DFT results

When AlSc2GaN4 (#8) is calculated with HSE, the theoretical energy band gap is 2.16 eV.